Calculations on sodium on the rubidium site in Rb$_2$KVOF$_5$ (I4mm) (on 1 of 6 sublattice sites) with BLYP yield a net magnetic moment of the simulation cell (spin only) of 3 μB and a largest local magnetic moment (spin contribution) of 0.973 μB. Calculations on La$_3$ZnO$_6$ (Cmc2$_1$) with r2SCAN meta-GGA yield a cell parameter a of 9.451 Å, a cell parameter along the b axis of 11.80 Å and a unit cell dimension c of 5.682 Å. With HSE06 hybrid DFT, we obtain for SrFeO$_2$Cl (C2/m) (remark: not the ground state) an average volume per atom of 18 Å3/atom. Calculations on W$_2$VMoS$_2$Te$_5$Se (P1) with PET-MAD-S 1.6 (machine-learned potential) (remark: doubtful: it includes the strain energy of another functional's geometry) yield a formation enthalpy of -0.5 eV atom⁻¹. With HISS, we obtain for a (010)-oriented film of Sr$_2$FeTaO$_6$ (thickness t ≈ 11 Å) (remark: not the ground state) a valence band maximum below the vacuum level of 7.1 eV. Calculations on TeSe (P2$_1$2$_1$2$_1$) with DFT (PBEsol) yield a cell parameter a of 6.303 Å, a cell parameter along the b axis of 6.568 Å, a unit cell dimension c of 11.01 Å, a density of 6.021 g cm⁻³, a mean nearest-neighbour (NN) spacing of 2.651 Å and a minimum interatomic distance of 2.553 Å. With v2-sregTM, we obtain for In$_2$AlSb$_3$ (Cm) an average DOS within approximately ±0.2 eV of the Fermi level of 0.406 states/eV per atom. Calculations on silicon on the antimony site in SbAsTe$_3$ (C2/m) (on 1 of 6 sublattice sites) with r2SCAN+rVV10 yield a ΔE$_{sub}$ of 0.7 eV. Calculations on an AgTeI(010) slab (C2/m) (10.5 Å thick layer) with HISS+SOC yield a theoretical E$_{gap}$ of 0.0 eV. With HSE06 hybrid DFT, we obtain for a (110) film of CaLaPdAu (about 10 Å thick, with Ag for the outermost Au) an average DOS within approximately ±0.2 eV of the Fermi level of 0.656 states/eV per atom. Calculations on a Sr$_2$PdIn$_2$(001) slab (C2/m) (11.0 Å thick layer) with HSE06 hybrid DFT (remark: doubtful: it includes the strain energy of another functional's geometry) yield a specific surface energy of 0.6 J/m^2. With r2SCAN+SOC, we obtain for RuInPb (Imma) an average volume per atom of 22 Å3/atom. With HISS, we obtain for the (100) surface of BaCoO3 (Cmcm) (8.5 Å film) a valence band maximum below the vacuum level of 7.0 eV. Calculations on Sr$_2$ZnSeO$_6$ (Fm$\bar{3}$m) with LAK yield an electron effective mass of 0.24 m_e. With HSE06 hybrid DFT, we obtain for SrW$_2$S$_6$ (C2/m) a theoretical E$_{gap}$ of 1.3 eV. Calculations on Cl substituting for S in KNa2PO3S (Cm) (1 in 4) with r2SCAN meta-GGA yield a ΔE$_{sub}$ of 0.8 eV.